- In4Ga3N7 (I-4m2): PBEsol E_form -0.20 eV per atom
- Ta4WC5 (C2/m): r2SCAN E_form -0.55 eV per atom
- Zr2BrCl3I4 (P1): r²SCAN+D3(BJ) E_form -1.70 eV per atom
- ordered InSe0.5S0.5, free-standing 2D crystal: LDA (remark: doubtful: it includes the strain energy of another functional's geometry) E_form -0.49 eV per atom
- CoPd3Zr2Si4 (C222): AM05 (remark: doubtful: it includes the strain energy of another functional's geometry) E_form -0.87 eV per atom
- BaEuH2Cl2 (Imma): vdW-DF2 E_form -1.78 eV per atom
- Ta2NbVN4 (P-6m2): MS-B86bl (remark: doubtful: it includes the strain energy of another functional's geometry) E_form -1.01 eV per atom
- Cu3Ag3Sn2Sb2 (Pm): PBEsol E_form 0.07 eV per atom
- InGeTe (R-3m), free-standing 2D crystal, 1 layer: r²SCAN+D3(BJ) E_form -0.22 eV per atom
- TaMoS2Se2 (Pmc21), sheet, 1 layer: r²SCAN+rVV10 E_form -0.92 eV per atom
- Ge5As (C2/m): PBEsol E_form 0.14 eV per atom
- Pd4BiP (Cm): PET-MAD-S 1.6 (machine-learned potential) E_form -0.32 eV per atom
- double perovskite MgLa2PtO6: HSE06 E_form -2.59 eV per atom
- Li3PSe4 (I-42m): PBEsol E_form -0.74 eV per atom
- CaBiSe2Br (C2/m): PBEsol E_form -1.21 eV per atom
- Cu2HfP2 (P-3m1): r²SCAN+SOC (remark: doubtful: it includes the strain energy of another functional's geometry) E_form -0.71 eV per atom
- Ir3Co4 (P-1): MACE-MPA-0 (machine-learned potential) E_form 0.05 eV per atom
- Rb3Li3Zn2CdS6 (F222): SOGGA11 (remark: doubtful: it includes the strain energy of another functional's geometry) E_form -0.98 eV per atom
- TaTi5WCo5 (Imm2): MACE-MPA-0 (machine-learned potential) E_form -0.29 eV per atom
- InGa3Al2As2Sb4 (P1): PBEsol E_form -0.16 eV per atom
- V4AlB5 (Amm2): PBEsol E_form -0.63 eV per atom
- V8Ga2C3N3 (P-3m1): MS-PBEl (remark: doubtful: it includes the strain energy of another functional's geometry) E_form -0.68 eV per atom
- Cu2CrS4 (P-42m), free-standing 2D crystal, 1 layer: LDA (remark: doubtful: it includes the strain energy of another functional's geometry) E_form -0.34 eV per atom
- V3Sn5Ge (C2): PET-OMat-S (machine-learned potential) E_form 0.14 eV per atom